{"compound": "TiP₂O₆F₂", "space_group": "P3̄m1", "system": "ε_biax = -0.75% in the (0001) plane", "method": "rVV10", "calculated band-gap energy [eV]": 2.33}
{"compound": "magnesium sulphate", "space_group": "I4̄", "system": "uniaxially strained by +0.5% along [001]", "method": "B1WC", "calculated band-gap energy [eV]": 7.44}
{"compound": "La₃SnO", "space_group": "Imm2", "method": "BLYP", "calculated band-gap energy [eV]": 0.00}
{"compound": "NaLiBe₂P₂", "space_group": "P3̄m1", "method": "HSE06", "calculated band-gap energy [eV]": 2.20}
{"compound": "Sn₄SSe₂Te", "space_group": "P4/mmm", "system": "lattice parameters set to Pb₄SSe₂Te values", "method": "BEEF-vdW", "calculated band-gap energy [eV]": 0.00}
{"compound": "CaMg₃Te₄", "space_group": "Pm3̄m", "method": "HSE06", "calculated band-gap energy [eV]": 0.86}
{"compound": "MnSnS₄", "space_group": "P2/m", "system": "[010]–[001] shear strain: +1.5%", "method": "HSE06", "remark": "doubtful", "calculated band-gap energy [eV]": 0.43}
{"compound": "Ga₄NP₂Sb", "space_group": "P3m1", "system": "uniaxially strained by +2% along [11̄00]", "method": "AM05", "calculated band-gap energy [eV]": 0.00}